DFT results

Compound, Symmetry, Case, Theory, Remark, Result
GaAs, "F-43m, no. 216", "substitutional Ge on the Ga site at the As core of the Lomer edge dislocation, Burgers vector 1/2⟨110⟩, line along ⟨110⟩, glide plane (001), core structure: 5/7 ring, one defect per 16.0 Å of line", HSE06 on r²SCAN geometries, "the same calculation in r2SCAN missed its lab check in Si; includes the potential of a charged line, which depends on the cell; the crystal between the cell's cores is strongly sheared", "defect–dislocation interaction energy at defect charge q = +1, with attraction counted as positive 0.05 eV"
SiC, "F-43m, no. 216", "phosphorus on the carbon sublattice at the C-core 90° Shockley partial dislocation, Burgers vector 1/6⟨112⟩, line along ⟨110⟩, glide plane (111), core structure: glide set, with the double-period reconstruction, one defect per 12.3 Å of line", r²SCAN, this method missed its lab check in Si, "dislocation binding energy for a Fermi level 0.52 eV above the valence band maximum, positive if attractive 1.78 eV; dislocation binding energy for a Fermi level 1.72 eV above the valence band maximum, positive if attractive 1.78 eV"